Simulation summary

* CH₃-terminated amorphous SiO₂ (4.1 Si-CH₃ nm⁻²), C atom (in a molecule with no bond to the surface; bonded to 3 H and C; one of 3 alike) of intact adsorbed GaEt3, adsorbed at an areal density of 0.69/nm²: PBEsol ΔSCF on r2SCAN+rVV10 geometries (remark: its lab check passed, but had no case like this; one small patch, and a learned potential made the glass) core-level C 1s binding energy (from the vacuum level of the adsorbate-free surface, calibrated to one measured line) 289.13 eV
* (0001) face of ruthenium with 25% of its hcp hollows filled by oxygen in a 2×2 superstructure, C atom (in CO; bonded to O, and to Ru of the surface) of reacted W(CO)6 (split into C5O5W (on Ru) and CO (on Ru)), adsorbed at an areal density of 0.99/nm²: PBEsol ΔSCF on r2SCAN+rVV10 geometries (remark: its lab check passed, but had no case like this; other products may be lower) core-level C 1s binding energy (from the Fermi level, calibrated to one measured line) 285.69 eV